Q: What does DD-PBE0 on HSE06 geometries give for Hg on Ge's site in rutile GeO2 in P42/mnm (charge 0, spin 1, about D2h symmetry, nucleus: Hg with 6 O at 2.06 to 2.08 Å, part of the defect and with the most spin) (remark: the isotropic part lacks core polarization)?
A: The isotropic ¹⁹⁹Hg hyperfine coupling a is -1314 MHz and the axial ¹⁹⁹Hg hyperfine coupling b (A∥ = a + 2b) is -21.5 MHz.